First-principles data

Task: estimate the hybrid DFT (HSE06) result for the (010) surface of Rb2NaMnO4 (P21/m) (8.9 Å film).
Answer: mean nearest-neighbour distance 2.034 Å, distance between the top and bottom atomic planes of the slab 8.283 Å and shortest interatomic distance 1.654 Å